First-principles data

AgZn2BO4 in I-42m, tetragonal, wavelength: 280, thickness: 2000, diameter: 50, bias: 3, gap: HSE06, bands: semilocal by a photodiode's simulation (drift-diffusion, with HSE06's gap and AMSET on r²SCAN's bands) => photodiode 3 dB bandwidth 6.24 GHz, QE at 280 nm 100 %, product of 3 dB bandwidth and QE 6.24 GHz, saturation current density J_sat 294.2 A/cm²
AuAsS in Pca2_1, orthorhombic, wavelength: 630, thickness: 600, diameter: 10, bias: 0.5, gap: HSE06, bands: semilocal, shift: 0.85 by a photodiode's simulation (drift-diffusion from r²SCAN+rVV10 and HSE06, with an input set by hand) (remark: with an input set by hand) => photodiode 3 dB bandwidth 26.27 GHz, QE at 630 nm 53 %, product of 3 dB bandwidth and QE 14.01 GHz, saturation current density J_sat 8307.3 A/cm²